Computed values

tetragonal TiMn4Te4 (I4/m) | DFT (r2SCAN) (remark: doubtful) | magnetic moment per atom: 1.40 μ_B/atom
rhombohedral SrRhF6 (R-3m), (11-20) surface, 10.8 Å film | HISS | magnetic moment per atom: 0.12 μ_B/atom
BaAg2SnS2Se2 (C2), (100) surface, 12.3 Å film | r²SCAN+SOC (remark: doubtful: it includes the strain energy of another functional's geometry) | surface energy γ: 0.30 J/m2
trigonal Ti2TaB6 (P-31m), neutral interstitial H (H(i)), 27-atom cell | DFT (r2SCAN) | largest host-atom relaxation distance: 0.046 angstrom
La3BiS2 (P-3m1), (11-20) surface, 4.3 Å film | vdW-DF-C09 | work function φ: 2.56 eV
cubic FeAl2 (Fd-3m), neutral Fe vacancy defect (Vac(Fe)), 24-atom cell | DFT (PBEsol) | D(E) averaged from about 0.4 eV below to about 0.4 eV above EF: 0.649 states/eV per atom | degree of spin polarisation around EF: -4.54 % | total spin magnetic moment of the cell: 2.418 μ_B | largest atomic spin magnetic moment: 0.928 μ_B
rhombohedral MgPb3SnS5 (R3m), (11-20) surface, 6.1 Å film | DFT (r2SCAN) | valence band maximum below the vacuum level: 4.53 eV
orthorhombic MoPd2Si3 (Pmc21) | vdW-DF2 (remark: doubtful: it includes the strain energy of another functional's geometry) | formation energy from the elements: -0.15 eV atom⁻¹
AgAl3In2Se8 (P-4) | DFT (r2SCAN) | reciprocal of the direction-averaged inverse hole effective mass: 0.993 mₑ | GH: 17.27 GPa | Hill-averaged Young's modulus: 44.26 GPa | formation energy referenced to the P-42m phases of AgIn5Se8 and AgAl5Se8: -3.461 meV atom⁻¹ | Poisson's ratio νH in the Hill approximation: 0.282 | longitudinal sound velocity vl (polycrystalline): 3.486 km/s
orthorhombic Y2Te3 (Fddd), (001) surface, 6.4 Å film | HISS | electron affinity χ: 3.31 eV
monoclinic MgY2Zn4 (C2/m) | PET-MAD-S 1.6 (machine-learned potential) | V/N: 19.9 Å3/atom
hexagonal Sc2Co3Si (P63/mmc), Si-site Ge (Ge(Si)), 1 in 6 | DFT (r2SCAN) | unit cell dimension a: 4.985 angstrom | unit-cell parameter c: 7.448 angstrom | mean dopant-site bond length (CN = 6): 2.417 angstrom | ΔV/V (per-atom volumes): 0.546 %